Formula	Case	Theory	Remark	Nuclear quadrupole coupling constant C_Q of ¹⁷O [MHz]	Quadrupolar asymmetry parameter η_Q
InGaZnO4 quenched into the amorphous state at 3 K ps⁻¹	O atom (bonded to 3 In and 1 Ga at 1.94 to 2.27 Å), pristine, quenched model 1	r2SCAN	such values missed their lab check; a learned potential made the glass	2.82	0.54